Computed values

- monoclinic HfO2 (P21/c), S on O's site next to interstitial Cu, charge +1, on the O site with 3 Hf at 2.04 to 2.14 Å: r2SCAN net Bader charge of one oxygen atom located 2.8 Å from the center of the defect, for the lower-valued of 2 kinds of site there -1.36 e, partial charge q from Bader analysis of one O atom 2.8 Å away from the defect center, the higher in signed value of 2 types there -1.30 e, q_Bader(O) for one atom 3.0 Å from the defect center -1.30 e, q_Bader(O) for one atom 3.4 Å from the defect center -1.29 e, q_Bader(O) for one atom 3.5 Å from the defect center -1.35 e, q_Bader(O) for one atom 3.6 Å from the defect center -1.30 e